Calculated properties

Crystal  Space group  Method  Remark  Result
MgCdS2  R3m  DFT-PBEsol  -  volume 23.6 Å³ per atom
MgZn2O3  I-4m2  DFT-PBEsol  without LO-TO splitting  highest zone-center phonon frequency 579 cm⁻¹